First-principles data

1. F_O in low-density a-InGaZnO₄ (5.24 g/cm³), at an O site originally bonded to Ga at 1.82 Å, Ga at 1.89 Å, Zn at 2.03 Å: HSE06 (relaxed in HSE06) (remark: a learned potential made the glass; not checked against measurements; one site in one model; includes a lasting rearrangement of the glass) (+/-) level's depth below the conduction band minimum -0.42 eV